{"compound": "AgCuIrO4", "space_group": "Imma", "method": "r2SCAN+U", "worst-axis ρ_0λ [×10⁻¹⁶ Ω m²]": 55.3, "spin polarization of the current [%]": -91}